Computed values

monoclinic Ag2VO2(PO4) (silver vanadium phosphorus oxide) [C2/m, monoclinic] by HSE06 → calculated least direct gap 3.34 eV
tetragonal Ga5AgTe8 [P-42m, tetragonal] by evGW0 → calculated band gap 1.2 eV
hexagonal Fe3Zr2Si [P63/mmc, hexagonal] by a learned potential, on slabs that it relaxed and DFT didn't → mean surface energy of the equilibrium shape, from slabs that a learned potential relaxed and DFT didn't 2.67 J/m², share of the equilibrium shape on its main form of face, from slabs that a learned potential relaxed and DFT didn't 21 %, flatness of the equilibrium shape, from slabs that a learned potential relaxed and DFT didn't 1.01, elongation of the equilibrium shape, from slabs that a learned potential relaxed and DFT didn't 1, sphericity of the equilibrium shape, from slabs that a learned potential relaxed and DFT didn't 0.99
triclinic TcSi7O16 [P1, triclinic] by r²SCAN → calculated band gap 1.1 eV
triclinic Hf2ON2 [P1, triclinic], (1 1 -3) surface plane by HSE06, as a correction to r²SCAN+rVV10 → ionisation energy by HSE06 6.12 eV, electron affinity by HSE06 at the most stable face 3.06 eV
tetragonal Ba3GeO5 [I4/mcm, tetragonal] by r²SCAN → volume 17 Å³ per atom
CaAlSiN3 [P21] by DD-RSH-CAM → calculated band gap by DD-RSH-CAM 5.77 eV; vs experiment: CaAlSiN3 (orthorhombic, Cmc21): band gap 4.91 eV
monoclinic Mo7Nb3 [C2/m, monoclinic] by r²SCAN+rVV10 → volume 16 Å³ per atom
anti-CdI2-type dititanium oxide, (0001) surface plane by PBEsol → work function 4.4 eV
orthorhombic BiRhCa [Pnma, orthorhombic] by r²SCAN+rVV10 → shear modulus 28 GPa, Young's modulus 75 GPa
orthorhombic FeMnZr [Amm2, orthorhombic] by PBEsol → density 8.18 g/cm³, energy above competing phases 5 meV/atom, states at Fermi level 1.02 per eV per atom
orthorhombic Cu3AsS4 by r²SCAN+rVV10 → bulk modulus 86 GPa
rhombohedral Al3VZr2 [R-3m, rhombohedral], (11-20) surface plane by r²SCAN → surface energy 2.0 J/m²
trigonal Al4La3Si6 [P-3m1, trigonal], (10-13) surface plane by r²SCAN (remark: on (10−13), next to La and Si) → barrier to splitting adsorbed H2 in r2SCAN 0.73 eV, barrier to splitting gaseous H2 in r2SCAN 0.601 eV, energy of H2's fragments side by side in r2SCAN 0.27 eV, transition-state energy for splitting H2 in r2SCAN 0.60 eV
tetragonal CoFe3 [P4/mmm, tetragonal], (1 0 0) surface plane by RPBE → adsorption energy of H by RPBE -0.53 eV, adsorption energy of S by RPBE -2.18 eV, adsorption energy of H less that of S by RPBE 1.65 eV
monoclinic ZrSi2O6 [C2/c, monoclinic] by r²SCAN → density 3.38 g/cm³, energy above competing phases 84 meV/atom, cohesive energy 6.77 eV/atom